MgCaSr$_{14}$ [P4/mmm], neutral strontium vacancy (V$_{Sr}$) (site 4 of 5), supercell of 32 atoms; r2SCAN; avg. 1NN radial relaxation around the defect (+ outward, − inward) -0.026 Å; largest displacement magnitude among host-lattice atoms 0.108 Å
MgZn5SSe5 [Pm], neutral Se vacancy (site 2 of 5), 24-atom cell; PBEsol; avg. 1NN radial relaxation around the defect (+ outward, − inward) -0.216 Å; largest displacement magnitude among host-lattice atoms 0.644 Å
YbCd2Sb2 [P-3m1, No. 164], neutral Yb vacancy defect (VYb), 30-atom cell; r2SCAN; avg. 1NN radial relaxation around the defect (+ outward, − inward) -0.058 Å; largest displacement magnitude among host-lattice atoms 0.094 Å
Zn$_2$Hg$_3$CdS$_6$ [P3m1], neutral antisite sulfur on the mercury sublattice (S$_{Hg}$) (site 3 of 3), supercell of 36 atoms; HSE06; avg. 1NN radial relaxation around the defect (+ outward, − inward) -0.096 Å; largest displacement magnitude among host-lattice atoms 0.533 Å